Calculated properties

[rev-vdW-DF2] reaction RuCp2* → Ru(cyclo[CCHCHCHCH])(Cp)* + H* on Ru(10-15) precovered with 8.9 CO per nm², A = 1.69 nm² (remark: this method missed its lab check on clean surfaces' barriers; an adsorbate's ring lies on the surface, and has nearly left its metal): activation barrier from the adsorbed reactant = 1.07 eV
[r2SCAN+rVV10//rev-vdW-DF2] reaction Al(EtCp)I* → AlI* + (EtCp)* on Al-terminated NiAl(100) (remark: the same calculation in rev-vdW-DF2 missed its lab check; an adsorbate's ring lies on the surface, and has nearly left its metal; the barrier may be far too high, as the path may not begin at the reactant's lowest pose): activation barrier from the adsorbed reactant = 0.52 eV